When a surface C atom (bonded to 3 C, and to Hf of the adsorbate; 0.1 Å above the adsorbate-free surface's top heavy atom) beside the adsorbed product of the step C-H* + Hf(NMe2)4 → C-Hf(NMe2)3* + HNMe2 on diamond(111)-H, every outermost C atom singly capped by H (adsorbed at a surface density of 1.14 × 10¹⁴ per cm²) is calculated with HSE06 ΔSCF on r2SCAN+rVV10 geometries (remark: its lab check passed, but had no case like this; the product may have lower forms), the binding energy Eb of the carbon 1s level with respect to the vacuum level of the surface without adsorbates (calibrated to one measured line) is 287.00 eV and the C 1s core-level shift with respect to the substrate line is -1.22 eV.
When a single Fe adatom at a close-packed step of Pt(100) is calculated with DFT-PBEsol, the total-energy difference, adatom at the base of the step minus adatom on the terrace is -0.192 eV.
We ran PBE0-D3(BJ)/SMD//B3LYP-D4 on Si-O bond breaking in Si(CH₂CH₂CF₃)(CH₃)₂-OSiH₃ by water attack in aqueous solution, as a cluster model of a silylated oxide or low-k film (+3 explicit H2O, pure H2O, associative) (remark: this method missed its lab check) and found that its G(reactant complex) − G(separated reactants) at 25 °C is 22.3 kJ/mol, its Gibbs free energy of the first transition state (Si-O bond formation) relative to the separated reactants at 25 °C is 149.7 kJ/mol, its relative Gibbs energy of the intermediate adduct (25 °C, separated reactants taken as zero) is 142.2 kJ/mol, its Gibbs free energy of TS2 (Si–O bond cleavage with H transfer) relative to the separated reactants at 25 °C is 145.2 kJ/mol and its free energy of the product complex with respect to the isolated reactants at 25 °C is 27.1 kJ/mol.
We ran r2SCAN+rVV10//rev-vdW-DF2 on AlH2(acac) adsorbed on Al/Cu-terminated η2-CuAl(001) (axes b < c < a) (acac: acetylacetonate) (remark: the same calculation in rev-vdW-DF2 missed its lab check on binding energies) and found that its ΔG_ads (harmonic approximation, 200 °C, 10 Pa) is -1.35 eV, its ΔG_ads (harmonic approximation, 300 °C, 10 Pa) is -1.03 eV and its ΔG_ads (harmonic approximation, 400 °C, 10 Pa) is -0.70 eV.